Calculated properties

According to hybrid DFT (HSE06), tetragonal Na$_{2}$AgCl$_{3}$(001) (space group I4/mmm) (thickness t = 8.3 Å) has a theoretical band gap of 3.7 eV.